Q: What does DFT-r2SCAN give for Si: silicon with 1 B and 1 Sb added, and 4 Si removed, structure 1e22b5?
A: The energy difference ΔE with respect to the starting configuration is -2.12 eV.

Q: What does PBEsol give for SiO2: α-quartz with 2 H added, structure 01d4c7?
A: The energy difference ΔE with respect to the starting configuration is -0.89 eV.

Task: estimate the PBEsol result for HfO2: monoclinic HfO2 with 1 C and 2 N added, and 2 O removed, structure 68aab3.
Answer: energy difference ΔE with respect to the starting configuration -0.27 eV

Task: estimate the PBEsol result for Al2O3: α-Al2O3 with 2 C, 1 O and 1 Si added, and 3 Al removed, in charge state +1, structure 62b2c9.
Answer: energy difference ΔE with respect to the starting configuration -8.53 eV